At the r2SCAN+rVV10 level, the band of the bend of OH bonded to Hf (mixed with the torsion of OH bonded to Si; one mode per cell) at the reacting site after the step Hf-O-H* + AlMe3 → Hf-O-AlMe2* + CH4 (earlier: HfCl4 binds at O-H and loses Cl as HCl, then H2O replaces the grafted group's Cl with OH, releasing HCl (three times)) on α-cristobalite SiO2(101) with 4.9 single silanols per nm² (1.6 nm² cell) (remark: such values missed their lab check in r2SCAN+rVV10; the product may have lower forms; less sure, as it couples to atoms that were held) shows a harmonic wavenumber of 470 cm-1 and a harmonic wavenumber with D in place of H of 363 cm-1. At the HSE06 level, the silicon–nitrogen complex (Si(La)–N(O)) in hexagonal lanthanum sesquioxide in P-3m1 (charge +1, spin 1/2, on the O site with 6 La at a mean 2.73 Å, about Cs symmetry, nucleus: La with 6 O at 2.35 to 2.88 Å and 1 N at 2.75 Å, 2.75 Å from the atom with the most spin, mean of 2 alike) (remark: this charge is never the stable one; the isotropic part lacks core polarization) shows a principal ¹³⁹La hyperfine value (smallest in size) of -12.8 MHz, a principal ¹³⁹La hyperfine value (middle in size) of -15.5 MHz and a principal ¹³⁹La hyperfine value (largest in size) of -18.8 MHz. At the PBEsol on HSE06 geometries level, the yttrium–carbon complex (Y(Al)–C(O)) in alpha-aluminum(III) oxide (charge +3, spin 1/2, about C1 symmetry, nucleus: Y with 9 O at 2.01 to 3.01 Å and 1 C at 2.31 Å, part of the defect, 2.31 Å from the atom with the most spin) shows a net spin on the atom (in its Voronoi cell) of 0.042 electrons. At the r2SCAN with semicore states level, an O atom (bonded to 1 In and 2 Ga at 1.86 to 2.15 Å) (the lower in coupling of 2 such) in amorphous ternary oxide containing indium and gallium in a mole ratio of 2 to 1 (defect-free, quenched sample 4) (remark: such values missed their lab check; a learned potential made the glass) shows a quadrupole coupling C_Q of ¹⁷O of 5.90 MHz. At the r2SCAN with half a core hole level, an O atom (of a hydroxyl; neighbours Zn at 1.98 Å (which has 4 O), In at 2.17 Å (6 O), Zn at 2.19 Å (5 O); H at 1.013 Å; 1.01 Å from the defect) at interstitial H (charge +1; as a hydroxyl; nearest metals Zn at 2.4 Å, Zn at 2.5 Å, In at 2.5 Å, Ga at 2.7 Å and In at 2.7 Å) in amorphous In-Ga-Zn oxide (In:Ga:Zn = 2:1:3) (1 eV broadening, energy scale calibrated to ZnO's measured peak) (remark: such values missed their lab check; a learned potential made the glass; includes a lasting rearrangement of the glass) shows an onset of the O K-edge absorption (where the cross-section reaches 0.25 Mb) of 533.31 eV, a centroid of the O K-edge absorption (over 528 to 548 eV) of 540.30 eV, a peak energy of the O K-edge absorption (1st of 3 peaks) of 535.0 eV, a peak energy of the O K-edge absorption (2nd of 3 peaks) of 537.6 eV and a peak energy of the O K-edge absorption (3rd of 3 peaks) of 542.1 eV. At the optB88-vdW//rev-vdW-DF2 level, the reaction 5 MoCl4(g) + 29/3 SiH3N(CH3)2(g) → Mo5Si3(s) + 20/3 SiHCl3(g) + 29/3 CH3NCH2(g) + 16 H2(g) (remark: this method missed its lab check, putting depositions too far uphill) shows an electronic reaction energy of -1.42 eV, a reaction free energy with each gas at 1 bar (200 °C) of -13.04 eV, a reaction free energy with each gas at 1 bar (300 °C) of -15.03 eV and a reaction free energy with each gas at 1 bar (400 °C) of -17.05 eV. At the r2SCAN+rVV10//rev-vdW-DF2 level, the COOH adsorbate on Ir(111) precovered with acetylacetonate (acac) at an areal density of 1.9 nm⁻² (1.61 nm² cell, acac: acetylacetonate) (remark: the same calculation in rev-vdW-DF2 missed its lab check on clean surfaces; the clean surface's cell may differ in width) shows a change in adsorption energy from the clean surface (positive if weaker) of -0.19 eV. According to r2SCAN+rVV10, the band of the symmetric B-H stretch of BH2 bonded to Si (one mode per cell) at the reacting site after the step BH3(g) → BH2* + H* (at two neighbouring top atoms (bare Si and bare Si)) on otherwise H-terminated Si(111) (1.2 nm² cell) (remark: the product may have lower forms) has a mean length of the stretching bonds of 1.194 Å and a Cartesian force constant between the bond's two atoms (along the bond) of 22.1 eV/Å². At the r2SCAN level, an added Al atom in a-La2Hf2O7 (charge +3, mean over cells' lowest sites) (remark: this method missed its lab check; a learned potential made the glass) shows a distance from Al to its nearest atom of 1.71 Å. According to r2SCAN-D4/SMD//B3LYP-D4, the aqueous cleavage of the Sn-O bond of Sn(OH)3-OSn(OH)2CH3 (a cluster model of a tin-oxo resist) by HF2⁻ (3 further explicit waters, etchant at 1 mol/L, a path on which the metal first binds the new group) (remark: this method missed its lab check; the change with temperature is unreliable; the metal has fewer neighbors than in many solids, so may react far more easily than its film; the metal may hold too few waters; ωB97M-V's barriers on metals are below measured ones; forms with a further bridge, which can be much lower, were left out) has a log10 of the Eyring rate per bond in s⁻¹ (80 °C, 1 mol/L of etchant) of 6.2. At the PBEsol ΔSCF on r2SCAN geometries level, the vacancy–calcium complex (V(O)–Ca(La)) in rhombohedral lanthanum aluminium oxide in R-3c (charge +1, atom: Ca with 11 O at 2.44 to 2.87 Å and 2 Al at 3.12 to 3.13 Å, part of the defect) (remark: such values missed their lab check, which had only other elements) shows a core-level Ca 2p binding-energy shift (relative to Ca on La's site at charge -1) of 0.21 eV. At the r2SCAN on HSE06 geometries level, the silicon–gallium complex (Si(Zr)–Ga(Zr)) in baddeleyite (zirconium(IV) oxide) (charge 0, spin 1/2, about C1 symmetry, nucleus: Si with 4 O at 1.64 to 1.66 Å, part of the defect, 2.88 Å from the atom with the most spin) (remark: a lower, rearranged state exists) shows a net spin on the atom (in its Voronoi cell) of -0.005 electrons. According to LAK on r2SCAN geometries, an O atom (bonded to 1 In and 2 Ga; 1.95 Å from the defect) at interstitial H (charge +1; as a hydroxyl; nearest metals Ga at 2.5 Å, In at 2.6 Å, Ga at 2.7 Å, In at 2.9 Å and Ga at 2.9 Å) in a-In–Ga–Zn–O with cation ratio In:Ga:Zn = 2:3:1 (remark: such values missed their lab check; a learned potential made the glass) has a quadrupole coupling C_Q of ¹⁷O of -4.71 MHz. At the r2SCAN level, an O atom (bonded to 3 In and 1 Ga; 2.73 Å from the defect) at an O vacancy holding one H (charge +1; as H on metal; the missing O was bonded to 1 In and 2 Ga; nearest metals Ga at 1.7 Å, In at 2.0 Å, Ga at 2.6 Å, Ga at 3.3 Å and In at 3.4 Å) in amorphous In-Ga oxide (In:Ga = 1:2) (remark: not checked against measurements; a learned potential made the glass; without the cell's charged background, about 0.2 eV higher per unit of positive charge; with the core hole its sign may differ) shows an initial-state O 1s binding-energy shift (relative to its element's mean in the defect-free film) of -0.09 eV and an initial-state O 1s binding-energy shift (relative to the same atom without the defect) of 0.07 eV. At the r2SCAN+rVV10 level, the reaction Ga(CH3)2* + H* → GaCH3* + CH4(g) (elimination from an adsorbed fragment; the group's CH3 leaves with the other site's H) at two bonded surface atoms (Ge-Ga(CH3)2 and Ge-H) on otherwise H-covered Si(110) (1.25 nm² cell) shows a C-H distance at the transition state (a bond that the reaction forms) of 1.44 Å, a Ga-C distance at the transition state (a bond that the reaction breaks) of 2.19 Å, a Ge-H distance at the transition state (a bond that the reaction breaks) of 1.86 Å and a lower bound on the transition state's imaginary frequency of 1158 cm-1. At the optB88-vdW//rev-vdW-DF2 level, HI adsorbed on the Al/Cu-terminated (101) surface of θ-CuAl2 (remark: the same calculation in rev-vdW-DF2 missed its lab check; some starts fell apart, so it may be short-lived) shows an adsorption energy (negative if bound) of -0.34 eV. At the r2SCAN with HSE06 band edges + a polaron self-interaction correction level, a substitutional hafnium impurity at the indium site (Hf(In)) in indium aluminum phosphide (InAl3P4) in P-43m (an ordered alloy) (remark: this method missed its lab check on levels) shows a zero phonon line (hole capture at charge 0) of 1.89 eV, a relaxation energy (hole capture at charge 0) of 0.12 eV and an emission width at 300 K (hole capture at charge 0) of 0.19 eV. At the PBEsol ΔSCF on r2SCAN+rVV10 geometries level, a Cl atom (in BCl2; bonded to B; accepting an H bond from O; one of 2 alike) of the adsorbed product of the step O-H* + BCl3 → O-BCl2* + HCl on hydroxylated wurtzite ZnO(10-10) with 3.0 on-top OH, 3.0 μ-OH and 3.0 H2O per square nanometre (coverage 0.75 per nm²) (remark: not checked against measurements; the product may have lower forms) shows a core-level Cl 2p3/2 binding-energy shift (relative to Cl bonded to B in gaseous BCl3) of -3.21 eV. According to RPBE, a Si dangling bond (backed by two Si and one Ge, a centre of the Pb family) near the interface of SiO2 on Si0.5Ge0.5(001) strained to Si (0.9 Å into the Si0.5Ge0.5 from interface 1, total charge 0, reaction: Si-F + H2O → Si-OH + HF) (remark: one path at one site in one model; the reactants have a lower arrangement; not checked against measurements) has a forward barrier of 0.76 eV and a reaction energy (final less initial state) of -0.07 eV. According to r2SCAN ΔSCF on r2SCAN+rVV10 geometries, a C atom (in C12H10Co2O6; bonded to 2 C and 2 Co) of reacted dicobalt hexacarbonyl tert-butylacetylene (rearranged) on clean (111) surface of aluminum (coverage 0.91 per nm²) (remark: its lab check passed, but had no case like this; other products may be lower; a charge-transfer final state, so the main line may lie higher) has a core-level C 1s binding energy (from the Fermi level, calibrated to one measured line) of 284.11 eV. At the r2SCAN level, an O atom (bonded to 2 In, 1 Ga and 1 Zn; 3.38 Å from the defect) at an O vacancy (charge +2; the missing O was bonded to 1 In and 3 Zn; nearest metals Zn at 2.0 Å, Zn at 2.5 Å, In at 2.5 Å, Zn at 2.9 Å and Zn at 3.2 Å) in InGaZnO4 (amorphous, low density, 4.75 g/cm³) (remark: not checked against measurements; a learned potential made the glass; without the cell's charged background, about 0.2 eV higher per unit of positive charge; with the core hole its sign may differ) shows an initial-state O 1s binding-energy shift (relative to its element's mean in the defect-free film) of 1.06 eV and an initial-state O 1s binding-energy shift (relative to the same atom without the defect) of 0.12 eV. According to BEEF-vdW on rev-vdW-DF2 geometries, an ordered monolayer of the carboxylic acid C12H24O2 (R-COOH → RCOO* + ½ H2, R = undecyl) on (110) face of bare tungsten (4.04 molecules per nm², 2 per cell) (remark: not checked against measurements; a carboxylate has bent over, and binds through its carbon too) has a reaction energy per molecule (from the uncoated surface and the gas, negative if favourable) of -2.36 eV. At the DD-r2SCAN level, the vacancy–oxygen complex (V(As)–O(As)) in GaAs (gallium monoarsenide) (net spin 1 μB at charge +1 and 0 μB at charge 0, in a metastable form at charge +1) (remark: one charge is never the lowest (negative U); from an extrapolated curve; such values missed their lab check) shows a relaxation energy (charge +1, from the geometry of charge 0) of 0.45 eV. At the r2SCAN level, interstitial Cl in Zn4SeS3 in P-43m (an ordered alloy) shows a Bader charge of the Cl atom (defect charge -1) of -0.66 e. At the r2SCAN ΔSCF level, the fluorine–scandium complex (F(i)–Sc(Ga)) in GaN (gallium mononitride) (charge -1, atom: F with 1 Sc at 1.97 Å, 2 Ga at 2.01 Å and 6 N at 2.32 to 2.47 Å, part of the defect) (remark: such values missed their lab check, which had only other elements) shows a core-level F 1s binding-energy shift (relative to F on N's site at charge +2) of -3.35 eV, an initial-state part of the F 1s shift (relative to F on N's site at charge +2) of -3.96 eV and a final-state (screening) part of the F 1s shift (relative to F on N's site at charge +2) of 0.61 eV. According to LAK on r2SCAN geometries, a Zn atom (bonded to 4 O at 1.93 to 2.03 Å) (the higher in coupling of 2 such) in amorphous ternary oxide containing gallium and zinc in a mole ratio of 1 to 1 (defect-free, quenched sample 4) (remark: such values missed their lab check; a learned potential made the glass) has a quadrupole coupling C_Q of ⁶⁷Zn of 16.6 MHz. At the PBEsol ΔSCF on HSE06 geometries level, an N atom (bonded to 1 Al at 1.81 Å and 3 Ga at 1.92 to 2.02 Å; 2.0 Å from the defect's centre; 1.5 Å into the Al0.25Ga0.75N from the interface at the metal face (0001) of Al0.25Ga0.75N) at a Ga dangling bond (backed by three N) (charge 0; spin moment 1 μB; 0.5 Å into the Al0.25Ga0.75N from the interface at the metal face (0001) of Al0.25Ga0.75N) in a stack of SiO2/Al0.25Ga0.75N system (polar Al0.25Ga0.75N orientations) (remark: atoms' shifts narrowly missed their lab check; one small model of the interface; the mean of any spin-split line) shows a core-level N 1s binding-energy shift (relative to the mean line inside the Al0.25Ga0.75N without the defect) of -0.31 eV. At the RPBE//rev-vdW-DF2 level, the reaction SiCl3OC(CH3)(CHC(CH3)(O))* → acac* + SiCl3* on Ni/Si-terminated NiSi(010) (axes b < a < c) (acac: acetylacetonate) (remark: not checked against measurements; a lower, chelated state may have been missed; may include a sideways shift of the top layer, which this method favours) shows a reaction energy (each species adsorbed separately) of -1.07 eV. At the TASK on r2SCAN+rVV10 geometries level, a shorted capacitor of wurtzite Al0.67Sc0.33N (0001) between Mo(110) electrodes (8 cation planes thick, ordered alloy with zigzag chains of the rarer cation, bcc Mo strained to fit the film, abrupt single-domain model, with Al in place of all the outermost cations at its top interface, polarized toward the top interface) (remark: the same calculation in HSE06 missed its lab check) shows an electron barrier (interface that the polarization points away from) of 1.26 eV, an electron barrier (interface that the polarization points toward) of 1.72 eV, a hole barrier (interface that the polarization points away from) of 2.65 eV and a hole barrier (interface that the polarization points toward) of 2.19 eV. According to PBEsol on rescaled r2SCAN geometries, a freestanding (10-11) thin film (t = 0.74 nm) of VSi2 (vanadium disilicide) in P6222 (16 atomic layers, both faces Si-terminated and cut 0.60 Å above the next Si layer) (remark: functionals differ widely on its moments) has a largest atomic magnetic moment of 0.00 μB. At the r2SCAN level, interstitial Sn in a-C:H (36 at.% H) (Fermi level at mid-gap) (remark: not checked against measurements; the glass is a bond-switching model; no lower charge was tried) shows a most stable charge state of 0.00 e. At the r2SCAN on r2SCAN+rVV10 geometries level, reacted PCl3 (split into Cl2P (on Ti) and Cl (on Ti)) on bare TiN(100) (coverage 0.86 per nm²) (remark: other products may be lower) shows a work function with the adsorbate of 4.21 eV.